First-principles data

Q: What does r2SCAN give for BaAg2ZnF6 [P21/c, monoclinic]?
A: The hole effective mass along [010] is 4.5 mₑ, the valence-band hole effective mass at an angle of 19° to a is 7.0 mₑ and the hole effective mass at 19 degrees from the direction perpendicular to the ab plane is 42 mₑ.

Q: What does r2SCAN+U give for Cr2RhWO8 [Cmmm, orthorhombic]?
A: The hole effective mass along a is 1.5 mₑ, the hole mass parallel to the c-axis is 2.3 mₑ and the hole effective mass along [010] is 6.2 mₑ.

Q: What does r2SCAN+U give for MgMn4O8 [Imm2, orthorhombic]?
A: The hole mass parallel to the c-axis is 1.6 mₑ, the hole effective mass along [010] is 3.4 mₑ and the hole effective mass along a is 3.5 mₑ.

Q: What does r2SCAN give for Fe3Al2Si3 [P-1, triclinic]?
A: The effective mass of holes at 20° to the ac-plane normal is 0.51 mₑ, the effective hole mass along a direction tilted 23° from the c axis is 0.63 mₑ and the hole mass 39° off the bc-plane normal is 1.3 mₑ.